| Compound | Space group | Case | Method | Remark | Result |
|---|---|---|---|---|---|
| RhPd3La4 | P-1, #2 | P1 site ordering, fraction of unlike pairs = 25% | r²SCAN | - | N(E) within ~0.4 eV of EF 0.678 states/eV per atom; ΔE vs. Cm order -5.477 meV/atom |
| Au2SnH8 | P-1, #2 | - | r2SCAN+rVV10 | doubtful: the average over energy may be far from the value at the Fermi level itself, and can even change the other way | N(E) within ~0.4 eV of EF 0.036 states/eV per atom |
| HfCr2N | Cm | - | MS-B86bl | doubtful | N(E) within ~0.4 eV of EF 0.661 states/eV per atom; DOS spin polarization near EF 1.37 %; largest atomic spin magnetic moment 2.693 μB |
| Pt4CaO8 | R-3m, #166 | - | LDA | - | N(E) within ~0.4 eV of EF 0.661 states/eV per atom |